First-principles data

With HSE06 hybrid DFT, we obtain for the (20-1) surface plane of Ba2InIrO6 (space group C2/m) (outermost layer Ba, subsurface O, from the bulk band edges) an electron affinity of 2.77 eV.